{"formula": "Ca2LaYGa4Si2Ge2", "sg": "C2/m", "xc": "r²SCAN+SOC", "remark": "doubtful: it includes the strain energy of another functional's geometry", "ΔH_mix relative to Ca2LaYGa4Si4 (C2/m) and Ca2LaYGa4Ge4 (C2/m) [meV per atom]": 3.544}
{"formula": "Ta3VW4", "sg": "P4/mmm", "case": "(110) surface, 6.7 Å film", "xc": "r2SCAN", "remark": "doubtful", "D(E) averaged from about 0.2 eV below to about 0.2 eV above EF [states/eV per atom]": 0.876}
{"formula": "MnS6F2", "sg": "C2/m", "case": "2D sheet, 1L", "xc": "SOGGA", "remark": "not the ground state", "magnetic moment per atom [μB per atom]": 0.56}
{"formula": "chromium aluminum carbide (11-20)", "sg": "R-3m", "case": "7.0 Å thick layer", "xc": "r2SCAN", "work function φ [eV]": 4.17}
{"formula": "TaMo", "sg": "P4mm", "xc": "SG4", "D(E) averaged from about 0.2 eV below to about 0.2 eV above EF [states/eV per atom]": 0.693}
{"formula": "Ca2RhAl3", "sg": "R-3m", "case": "V_{Rh}^×, calculated in a cell of 24 atoms", "xc": "mBEEF", "D(E) averaged from about 0.4 eV below to about 0.4 eV above EF [states/eV per atom]": 0.484}
{"formula": "V3W3Cr2", "case": "(010) thin film, t_film ≈ 8 Å, surface ∥ parent {110}_tet", "xc": "HSE12s", "work function φ [eV]": 4.92}
{"formula": "Y5Ge3", "sg": "P63/mcm", "case": "Au substituting for Ge, 1 in 12", "xc": "OFR2", "remark": "doubtful: it includes the strain energy of another functional's geometry", "ΔE_sub [eV]": 0.97}
{"formula": "CaBiO2I", "sg": "Cmcm", "case": "F substituting for O, 1 in 12", "xc": "r²SCAN+D3(BJ)-ATM", "ΔE_sub [eV]": 0.53}
{"formula": "MgY3N", "sg": "Pm-3m", "case": "Y_{i}^×, vs. pure elements, 40 atoms/cell", "xc": "r2SCAN", "E_form [eV]": 4.54}
{"formula": "SrPt2B", "sg": "P3212", "case": "Cl_{B}, site fraction 1/9", "xc": "r2SCAN", "remark": "doubtful: the result may have an error that comes from the set-up or the analysis", "mean distance between the dopant and its 4 nearest neighbours [Å]": 2.624}
{"formula": "HfMoO4", "sg": "Cmmm", "xc": "PBEsol+SOC", "D(E) averaged from about 0.4 eV below to about 0.4 eV above EF [states/eV per atom]": 0.371, "largest on-site spin moment [μ_B]": 1.695, "largest magnitude of the atomic orbital moment μL [μ_B]": 0.098}
{"formula": "ZrFe2Al", "sg": "Immm", "xc": "PBEsol", "polycrystalline longitudinal sound velocity [km/s]": 6.554, "S-wave velocity of the polycrystalline material [km/s]": 3.676, "θD from elastic constants [K]": 513.4}
{"formula": "RuCuAl", "sg": "F-43m", "xc": "r2SCAN", "formation energy from the elements [eV atom⁻¹]": 0.20}
{"formula": "TaV2Si6", "sg": "C222", "case": "Nb_{Ta}, site fraction 1/4", "xc": "r2SCAN", "D(E) averaged from about 0.4 eV below to about 0.4 eV above EF [states/eV per atom]": 0.383}
{"formula": "Ca2NiO4", "sg": "Fd-3m", "xc": "r2SCAN", "Hill-averaged shear modulus GH [GPa]": 50.76, "E_VRH [GPa]": 133.7, "elastic constant C11 [GPa]": 216.6, "elastic constant C12 [GPa]": 74.81, "elastic constant C44 [GPa]": 40.49, "largest on-site spin moment [μ_B]": 2.037}